First-principles data

## luzonite AlGa3As4 in P-43m
vdW-DF-C09 results
remark: without LO-TO splitting
top optical phonon: 356 cm⁻¹

## ZrGe3O8 in No. 65
r2SCAN+rVV10 results
shear modulus (Hill average): 126.2 GPa
Young's modulus (Hill average): 322.5 GPa
Poisson's ratio (Hill average): 0.278
longitudinal speed of sound in a polycrystal: 8.287 km/s
transverse speed of sound in a polycrystal: 4.599 km/s